Formula & Space group & Case & Theory & Result \\
\hline
monoclinic WMo$_{2}$C$_{3}$ & Cm & - & DFT-r2SCAN & a 7.572 angstrom; b 2.911 angstrom; c-axis length 5.781 angstrom; density ρ 10.99 g/cm³; mean nearest-neighbour distance 2.191 angstrom; conventional unit cell angle β 102.5 deg \\
tetragonal Mg$_{3}$Cd$_{3}$Zn$_{4}$Sn$_{2}$ & I4/mmm & - & BEEF-vdW & atomic volume 21.3 A^3/atom \\
monoclinic Sr$_{2}$Sb$_{2}$O$_{2}$S$_{3}$ & C2/m & (001)-plane biaxial strain: +2.4% & MACE-MPA-0 (machine-learned potential) & atomic volume 23.3 A^3/atom \\
PdAuNiSn & P3m1 & - & DFT-r2SCAN & ΔH$_{f}$ -0.05 eV/atom \\